crystal  space group  case  method  result
InMg2Rh3  Cmmm  -  DFT-LDA  density of states within about 0.2 eV of the Fermi level 0.400 states/eV per atom
Cd4SnTe5  I4/mmm  -  rev-vdW-DF2  density of states within about 0.2 eV of the Fermi level 0.345 states/eV per atom
CuLa2Pt  Amm2  -  r2SCAN+rVV10  density of states within about 0.2 eV of the Fermi level 0.900 states/eV per atom; mean Fermi velocity 3.970 10⁵ m/s
Ba2CuGe6Ni  Amm2  4 GPa  HSE  density of states within about 0.2 eV of the Fermi level 0.264 states/eV per atom